DFT results

Na6C4N4 (C2/m) / r²SCAN / ΔH_f -0.35 eV atom⁻¹
VCoF8 (P2_1) / r2SCAN+U / ΔH_f -2.52 eV atom⁻¹
LuOF (Pnma) / r2SCAN+rVV10 / ΔH_f -4.16 eV atom⁻¹
MnAg2TeO6 (P2_1/c) / GGA-PBE / ΔH_f -0.71 eV atom⁻¹
Na2ReCl6 (R-3) / r2SCAN+rVV10 / ΔH_f -1.48 eV atom⁻¹
MgAlCrO4 (P-4m2) / r2SCANh / ΔH_f -2.99 eV atom⁻¹
MnTaO3F (P21) / r2SCAN+U / ΔH_f -2.97 eV atom⁻¹
HfPdSrTe3 (Cmcm) / r2SCAN+rVV10 / ΔH_f -1.13 eV atom⁻¹